DFT results

At the r2SCAN meta-GGA level, tolovkite (IrSbS) (P2_13) shows a formation energy of -0.60 eV atom⁻¹.

At the DFT (PBEsol) level, the (001) face of PbS2 (Pa-3) (10.3-Å-thick slab) shows a CBM depth below vacuum of 3.35 eV.

At the DFT (PBEsol) level, a neutral Pd vacancy in Y3RhPd2InSn2 (Cm) (27-atom cell) shows a density of electronic states g(E) within roughly 0.4 eV on either side of the Fermi level of 0.555 states/eV per atom.

At the DFT (PBEsol) level, the point defect Ru_Bi (site 2 of 2) in triclinic BiTaO4 (substituted fraction x = 1/4) shows a substitution energy of 3.66 eV.

At the HSE12s level, CaMgGe (P4/nmm) (remark: doubtful) shows a hole effective mass m_h* harmonically averaged over directions of 0.223 m0.

At the r2SCAN meta-GGA level, SrPdGe3 (I4mm) shows a density of electronic states g(E) within roughly 0.4 eV on either side of the Fermi level of 0.319 states/eV per atom.

According to AM05, the (100) surface of RuCo2Ni2 (C2/m) (3.6 Å film) has a density of electronic states g(E) within roughly 0.2 eV on either side of the Fermi level of 1.563 states/eV per atom, a spin polarization P close to the Fermi level of -49.17 % and a maximum local spin moment of 1.618 μ_B.

According to rVV10, a 2D sheet of Ca2FeO3Br (P4/nmm) (N = 2 layers) (remark: not the ground state) has a theoretical E_gap of 0.00 eV.

At the PBEsol+DMFT level, the point defect Pt_Pd (site 1 of 2) in RhPd3 (I4/mmm) (substituted fraction x = 1/24) shows a highest long-lived on-site d-electron moment in the paramagnetic (PM) phase of 0.477 μ_B and a maximum instantaneous local moment of a d shell of 1.333 μ_B.

At the HISS level, Hf2GaC (P6_3/mmc) shows a density of electronic states g(E) within roughly 0.4 eV on either side of the Fermi level of 0.228 states/eV per atom.

At the vdW-DF-cx level, the (101) face of Fe2CoPd3 (P4/mmm) (10.3-Å-thick slab) shows a density of electronic states g(E) within roughly 0.2 eV on either side of the Fermi level of 1.158 states/eV per atom, a spin polarization P close to the Fermi level of -78.72 % and a maximum local spin moment of 3.154 μ_B.

At the r2SCAN meta-GGA level, GeSn2C3 (P1) shows a theoretical E_gap of 0.00 eV.

According to r2SCAN meta-GGA, the neutral point defect V_N in Sc8C3N (R-3m) (48-atom cell, μ_i = μ_i(pure element)) has a ΔE_f of 4.60 eV.

Measurements on undoped As2S5 (amorphous) find an optical gap of 2.2 eV (optical absorption edge). At the DD-RSH-CAM+SOC level, the point defect Te_S (next to 2 As) in As2S5 (Fdd2) (3.33% Te doping) shows a theoretical widest DOS gap near the Fermi level E_F of 3.659 eV and a theoretical E_LUMO − E_HOMO of 3.659 eV.

At the DFT (PBEsol) level, LaCN2F (P21/m) shows an atomic volume of 13.1 Å³/atom.

At the HSE06 hybrid DFT level, ScAl4N5 (Immm) shows an atomic volume of 8.9 Å³/atom.

According to MACE-MPA-0 (machine-learned potential), Mg7In2 (P-31m) has a lowest q = 0 optical phonon frequency ν_opt (minus sign if imaginary) of 62.69 cm⁻¹.

At the TM level, the neutral point defect B_i in Ti3VC2N2 (Cm) (32-atom cell, μ_i = μ_i(pure element)) (remark: doubtful: it includes the strain energy of another functional's geometry) shows a ΔE_f of 2.04 eV.

At the r2SCAN+D3(BJ) level, CaCuF6 (R-3) shows a density of electronic states g(E) within roughly 0.4 eV on either side of the Fermi level of 0.348 states/eV per atom, a spin polarization P close to the Fermi level of 98.81 % and a maximum local spin moment of 0.658 μ_B.

At the r2SCAN meta-GGA level, the (100) face of Hg2Zn3S5 (Imm2) (7.8-Å-thick slab) shows a specific surface energy of 0.37 J/m^2.

According to r2SCAN meta-GGA, the point defect Ti_Mo in TaMoAs2 (P-3m1) (substituted fraction x = 1/9) has a substitution energy of -1.87 eV.

At the r2SCAN+rVV10 level, the point defect Fe_Co in YTi2Co2 (I4/mmm) (substituted fraction x = 1/10) shows a density of electronic states g(E) within roughly 0.4 eV on either side of the Fermi level of 0.808 states/eV per atom.

At the r2SCAN meta-GGA level, the (0001) surface of Fe2Ga3 (P-3m1) (14.6 Å film) shows a WF of 4.82 eV.

According to SOGGA, RbSc5Te8 (C2/m) (remark: doubtful: the gap is so narrow that the bands may be inverted) has an average electron effective mass of 0.50 m0.